First-principles data

1. NiCu₂ intermetallic (Cmcm): PBEsol (remark: doubtful: the average over energy may be far from the value at the Fermi level itself, and can even change the other way) density of states within about 0.4 eV of the Fermi level 0.801 states/eV per atom
2. Mg3SnTe4 (R-3m): PBEsol density of states within about 0.2 eV of the Fermi level 0.057 states/eV per atom
3. AlBiIn₃P₃ (Cm): HSE06 (remark: doubtful: it includes the strain energy of another functional's geometry) formation energy -0.25 eV/atom
4. CSbSc₂ (P6₃/mmc): MACE-MPA-0 (machine-learned potential) (remark: without LO-TO splitting) highest zone-center phonon frequency 437 cm-1
5. AlIn₄NSb₄ (R3m): PET-MAD-S 1.6 (machine-learned potential) (remark: without LO-TO splitting) highest zone-center phonon frequency 533 cm-1
6. RuIrGa2 (P4/mmm): r²SCAN volume 13.6 Å³/atom
7. indium gallium titanium antimonide InGa₃TiSb₅ (R3m): r²SCAN volume 30.7 Å³/atom
8. YTi₂Fe₃ intermetallic (P4/mmm): mBEEF volume 14.3 Å³/atom
9. bismuth silver gallium sulfide BiAg₂GaS₄ (I4̄): HSE06 lowest optical phonon at the zone centre (negative if imaginary) 29.18 cm⁻¹
10. AsCa₂ClI₂Mg (Pm): PBEsol+U (remark: doubtful) mean electronic relative permittivity 4.217, long-wavelength refractive index (mean over directions) 2.054
11. molybdenum cobalt silicide MoCoSi (P6̄2m), fixed TiCoSi cell: r²SCAN (remark: doubtful) resistivity from phonons at 300 K (in the basal plane) 127.0 μΩ cm, resistivity from phonons at 300 K (along c) 139.4 μΩ cm, electron-phonon coupling constant λ 0.311, electrons' mean free path at 300 K 2.037 nm
12. Al₃Cu₂NiTiY₂ (Amm2): r²SCAN phonon-limited resistivity at 300 K 86.7 μΩ cm